First-principles data

Within DFT-r2SCAN, orthorhombic SrNb<sub>2</sub>O<sub>4</sub> (strontium niobium oxide) (space group Pbcm) is found to have an E<sub>form</sub> of -2.89 eV atom⁻¹.
CuTe (space group Cmcm) was studied in DFT-r2SCAN, where its energy width of the hyperbolic regime equals 0.65 eV, its metric chroma (C*) equals 11, its L* colour parameter equals 65, its a* value equals -5, its b* color value (+ yellow, − blue) equals 10 and its lowest plasma energy ħω_p over all polarisations equals 1.57 eV.